Calculated properties

compound  space group  case  theory  remark  result
monoclinic Ni3ZrSi2  #12  -  HISS  -  electronic DOS in a window of about ±0.4 eV centered on the Fermi energy 0.365 states/eV per atom
ScYSe3  P21/m  on the lattice of ScBiSe3  DFT-HSE06  -  computed lowest direct bandgap 2.118 eV
orthorhombic AuCrSc2C  #65  collinear up-up-down state  DFT (LDA)  -  electronic DOS in a window of about ±0.4 eV centered on the Fermi energy 0.798 states/eV per atom; spin polarization P close to the Fermi level -5.55 %; maximum spin magnetic moment on a single atom 1.165 Bohr magnetons
Sn5Ge10C  P3m1  -  MACE-MPA-0 (machine-learned potential)  -  GH 20.92 GPa; VRH Young's modulus 55.94 GPa; elastic stiffness coefficient c11 86.19 GPa; elastic stiffness coefficient c12 43.14 GPa; elastic stiffness coefficient c13 40.21 GPa; elastic stiffness coefficient c33 94.99 GPa
AlB2-type plutonium diboride  -  uniaxially strained by +3% along [0001], zero transverse strain  v2-sregTM  not the ground state  magnetic moment 1.3 Bohr magnetons per atom
Ag5Pd3Al  Imm2  -  CHGNet 0.3.0 (machine-learned potential)  -  volume 17 Å3/atom
tetragonal PbMnSc  #129  -  PBEsol+DMFT  -  highest long-lived on-site d-electron moment in the paramagnetic (PM) phase 3.177 Bohr magnetons; largest instantaneous d-electron local moment 3.408 Bohr magnetons
hexagonal CuH (copper hydride)  #186  biaxial ε∥ = -1.2%, (0001) plane  SevenNet-l3i5+D3(BJ) (machine-learned potential)  -  strain energy per atom 0.855 meV/atom; mean biaxial stress (tension positive) -1.416 GPa
BaAl4  I4/mmm  +1.5% biaxial strain in the (001) plane, other dimensions held  DFT-r2SCAN  -  electronic DOS in a window of about ±0.2 eV centered on the Fermi energy 0.269 states/eV per atom; strain energy per atom 3.710 meV/atom; mean biaxial stress (tension positive) 1.665 GPa
FeGaO3  P63/mmc  -  WC  doubtful: it includes the strain energy of another functional's geometry  formation energy per atom -1.4 eV per atom
monoclinic AlScLu2O6  #12  under uniaxial strain of +3% in the [010] direction  DFT-r2SCAN  -  hole eff. mass (directional harmonic avg.) 1.418 m_0; strain energy per atom 8.165 meV/atom; uniaxial tensile stress (negative in compression) 7.807 GPa
hexagonal SnIn2As  #194  -  optPBE-vdW  -  formation energy per atom 0.0 eV per atom
trigonal Al2Mg2Se5  #164  P = 3 GPa  r2SCAN+D3(BJ)  -  volume 22 Å3/atom
Ti2W2C3  R3m  -  MACE-MPA-0 (machine-learned potential)  without LO-TO splitting  highest phonon wavenumber at q = 0 (without LO–TO splitting) 625 cm⁻¹
orthorhombic Ge3O4  #55  applied [100]–[010] shear of +2.25%  DFT-r2SCAN  -  computed band gap Eg 1.8 eV
rhombohedral Ge2Si3C2  #160  P = 4.5 GPa  PET-OMat-S (machine-learned potential)  -  volume 15 Å3/atom
monoclinic CdSr2O2I2  #12  -  DFT-PBEsol  -  electron effective mass 0.31 m_0
monoclinic CrHf5N6  #12  -  SevenNet-0 (machine-learned potential)  not the ground state; without LO-TO splitting  highest phonon wavenumber at q = 0 (without LO–TO splitting) 492 cm⁻¹
cubic OsAc2NaSe6  #225  -  SevenNet-0 (machine-learned potential)  -  volume 26 Å3/atom
monoclinic NiAgF4  #14  90° magnetic spiral  DFT-PBEsol  -  electronic DOS in a window of about ±0.4 eV centered on the Fermi energy 0.585 states/eV per atom; maximum spin magnetic moment on a single atom 1.167 Bohr magnetons; total energy relative to the ferromagnetically initialised calculation 30.20 meV per Ni atom
triclinic C6H10Cl4N4Sn  #2  -  r2SCAN+D3(BJ)  -  theoretical density 1.968 g cm⁻³; ⟨dNN⟩ 1.288 Å; a-axis length 7.079 Å; cell parameter along the b axis 7.256 Å; cell length c 7.428 Å; mean distance between the tin site and the 4 closest atoms 2.718 Å
chalcopyrite AgAlSe2  I-42d  -  DFT-HSE06  -  formation energy per atom -0.8 eV per atom
orthorhombic Mo2Nb3HfGe4  #38  -  DFT-PBEsol  -  formation energy per atom -0.4 eV per atom
monoclinic SnH7N3O3  #14  -  rVV10  -  K0 14 GPa